Simulation summary

formula, symmetry, case, theory, remark, energy difference ΔE with respect to the R3 arrangement having 54% dissimilar-atom pairs [meV atom⁻¹]
scandium indium gallium oxide (ScInGa2O6), "R3, #146", "R3 ordering, 50% unlike pairs", revTPSS, doubtful: it includes the strain energy of another functional's geometry, -2.064
ordered In0.5GaAl0.5O3, "R3, #146", "R3 ordering, 50% unlike pairs", PBE, -, 11.41